Calculated properties

TiNb₅Ge₆Sb₅Te [P4mm]; r²SCAN; calculated VBM–CBM gap: 0.00 eV
HfSn₃O₈ [P2/m]; r²SCAN; calculated VBM–CBM gap: 2.38 eV
MnSbSiO₈ [C222₁]; HSE06; calculated VBM–CBM gap: 2.02 eV
Li₁₃ScHf₅N₁₂ [P31m]; HSE06; calculated VBM–CBM gap: 2.49 eV
InGa2AlAs4 [I-42m]; G0W0 with spin-orbit coupling; calculated VBM–CBM gap: 1.44 eV
Li8Sr3Ca3CuP3N12 [P21]; HSE06; calculated VBM–CBM gap: 3.18 eV
CoCuZnGa [F-43m]; r²SCAN; calculated VBM–CBM gap: 0.00 eV
CaSn₂S₃ [P-3m1]; HSE06; calculated VBM–CBM gap: 0.86 eV